crystal  symmetry  functional  second-order elastic constant C11 [GPa]  second-order elastic constant C12 [GPa]  second-order elastic constant C13 [GPa]  second-order elastic constant C33 [GPa]  second-order elastic constant C44 [GPa]
HfN  P63/mmc  r²SCAN  552  154  127  580  128